Simulation summary

H_i in a melt-quenched a-InGaZnO4 model, dT/dt = -3 K/ps during the quench, 168-atom supercell, sample 1 / DD-PBE0 + transition-state theory with r2SCAN prefactors (remark: a learned potential made the glass; the activation energy is too high, to judge by measurements; corrected for the glass's own relaxation) / E_a(D) of the defect (q = +1, 100–400 °C) 1.41 eV / log10 of the frequency factor D_0 for diffusion in cm²/s, charge +1, 100–400 °C -0.5